DFT results

PBEsol run on TiNbWRu [Pmmm], neutral W-on-Nb antisite, 32-atom cell, from the pure elements finished: formation enthalpy = 0.26 eV
PBEsol run on MgB2C2 [Pnnm, no. 58], neutral C monovacancy (VC), vs. pure elements, 60 atoms/cell finished: formation enthalpy = 4.20 eV
r²SCAN run on copper indium gallium oxide CuInGa4O8 [F-43m, no. 216], neutral O monovacancy (VO) (next to 3 Ga and 1 In), vs. pure elements, 28 atoms/cell finished: formation enthalpy = 4.19 eV
r²SCAN run on lithium bismuth oxide Li3BiO4 [P2/c, no. 13], neutral Li monovacancy (VLi) (site 2 of 3), vs. pure elements, 32 atoms/cell finished: formation enthalpy = 5.29 eV
PBEsol run on nickel boride Ni7B3 [P6_3mc, no. 186], neutral B monovacancy (VB), in the nickel-rich limit, using a cell of 40 atoms finished: formation enthalpy = 0.31 eV
MS-B86bl run on Ta3W2Fe [P4/mmm], neutral Fe vacancy, 24-atom cell, from the pure elements (remark: doubtful: it includes the strain energy of another functional's geometry) finished: formation enthalpy = 2.55 eV
optB88-vdW run on Ti-Zn-Al compound Ti2Zn3Al3 [Pmmm, no. 47], neutral Zn monovacancy (VZn) (next to 6 Al, 4 Ti and 2 Zn), vs. pure elements, 32 atoms/cell (remark: doubtful: it includes the strain energy of another functional's geometry) finished: formation enthalpy = 1.78 eV
PBEsol run on Fe-Rh-Pt compound FeRh2Pt [P4/mmm, no. 123], neutral Rh monovacancy (VRh), vs. pure elements, 32 atoms/cell finished: formation enthalpy = 2.02 eV
PBEsol run on Ga3In4P3As4 [Cm, no. 8], neutral antisite Ga on the As sublattice (GaAs) (site 1 of 4), vs. pure elements, 42 atoms/cell (remark: doubtful: it relaxed to a cell whose proportions differ from the given one's by over 8%) finished: formation enthalpy = 1.80 eV
PET-MAD-S 1.6 (machine-learned potential) run on Rb2PdAgF6 [I4/mmm], neutral F vacancy (site 2 of 2), 30-atom cell, from the pure elements finished: formation enthalpy = 3.04 eV
HSE06 run on Rh2Pd [P-3m1], neutral B interstitial, 27-atom cell, Pd-rich (remark: doubtful: it includes the strain energy of another functional's geometry) finished: formation enthalpy = -0.95 eV
PBEsol run on Sr-Ga-Al compound Sr2Ga3Al [P-6m2, no. 187], neutral Al self-interstitial (Al_i), vs. pure elements, 24 atoms/cell finished: formation enthalpy = 0.92 eV
r2SCAN+rVV10 run on indium aluminum phosphide In7AlP8 [Fmm2, no. 42], neutral O interstitial defect (O_i), vs. pure elements, 32 atoms/cell finished: formation enthalpy = -2.27 eV
PBEsol run on In3GaN2As2 [Cm], neutral H interstitial, 48-atom cell, from the pure elements finished: formation enthalpy = -0.05 eV
AM05 run on Ti-Cu-Al compound Ti2CuAl [Pmmm, no. 47], neutral Cu monovacancy (VCu), vs. pure elements, 32 atoms/cell (remark: doubtful: it includes the strain energy of another functional's geometry) finished: formation enthalpy = 2.08 eV
PBEsol run on Nb-Pt-Sn compound Nb4Pt5Sn5 [I-4, no. 82], neutral Sn monovacancy (VSn) (4-fold site), vs. pure elements, 28 atoms/cell finished: formation enthalpy = 4.67 eV
MACE-MPA-0 (machine-learned potential) run on yttrium palladium sulfide Y4PdS2 [Cmcm, no. 63], neutral Pd monovacancy (VPd), vs. pure elements, 28 atoms/cell finished: formation enthalpy = 2.41 eV
r²SCAN run on Zn3Cd2S3Se2 [Imm2, no. 44], neutral S self-interstitial (S_i), vs. pure elements, 30 atoms/cell finished: formation enthalpy = 1.53 eV
PET-OMAD-S (machine-learned potential) run on SnGe4S2Te3 [Cm], neutral Ge vacancy (site 1 of 4), 30-atom cell, from the pure elements finished: formation enthalpy = 0.06 eV
PBEsol run on chromium nitride Cr3N [P312, no. 149], neutral Cr monovacancy (VCr), in the nitrogen-rich limit, using a cell of 24 atoms finished: formation enthalpy = 1.44 eV
PBEsol run on aluminum hafnium zirconium carbide Al4Hf2ZrC6 [R3m, no. 160], neutral antisite Zr on the Hf sublattice (ZrHf) (site 1 of 2), vs. pure elements, 52 atoms/cell finished: formation enthalpy = 0.10 eV
rSCAN run on Ga8PAs7 [Fmm2, no. 42], neutral antisite As on the Ga sublattice (AsGa) (site 2 of 4), vs. pure elements, 32 atoms/cell (remark: doubtful: it includes the strain energy of another functional's geometry) finished: formation enthalpy = 2.50 eV
LDA run on hafnium palladium silicide HfPdSi [P31m, no. 157], neutral antisite Pd on the Si sublattice (PdSi) (next to 3 Hf and 6 Pd), vs. pure elements, 27 atoms/cell (remark: doubtful: it includes the strain energy of another functional's geometry) finished: formation enthalpy = 0.92 eV
PET-OMAD-S (machine-learned potential) run on palladium nickel silicide Pd3NiSi4 [Pm, no. 6], neutral Pd monovacancy (VPd) (site 2 of 3), vs. pure elements, 32 atoms/cell finished: formation enthalpy = 2.35 eV
AM05 run on Mo-Pt-Ga compound Mo6PtGa [Pm-3, no. 200], neutral Mo monovacancy (VMo), vs. pure elements, 32 atoms/cell (remark: doubtful: it includes the strain energy of another functional's geometry) finished: formation enthalpy = 3.26 eV
r²SCAN run on Ag3TiF7 [R3m], neutral Ar interstitial, 33-atom cell, from the pure elements finished: formation enthalpy = 1.28 eV
SCAN+rVV10 run on Sn3GeO8 [Cm, no. 8], neutral O self-interstitial (O_i), vs. pure elements, 36 atoms/cell (remark: doubtful: it includes the strain energy of another functional's geometry) finished: formation enthalpy = 1.49 eV
r2SCAN+rVV10 run on CuCo2Te4 [I41/amd], neutral Cu-on-Co antisite, 28-atom cell, from the pure elements finished: formation enthalpy = 0.91 eV
MACE-MPA-0+D3(BJ) (machine-learned potential) run on barium calcium hafnium oxide BaCaHf2O6 [Imm2, no. 44], neutral O monovacancy (VO) (site 3 of 3), vs. pure elements, 30 atoms/cell finished: formation enthalpy = 6.61 eV
r²SCAN run on TiCuAl4 [I4/mmm], neutral N interstitial, 24-atom cell, from the pure elements finished: formation enthalpy = -2.15 eV
r²SCAN run on hafnium titanium germanide HfTiGe [I4/mmm, no. 139], neutral antisite Ge on the Hf sublattice (GeHf), vs. pure elements, 30 atoms/cell finished: formation enthalpy = 3.24 eV
LDA run on Hf3S2SeTe3, neutral Se monovacancy (VSe) in a sheet, vs. pure elements, 36 atoms/cell (remark: doubtful: it includes the strain energy of another functional's geometry) finished: formation enthalpy = 3.32 eV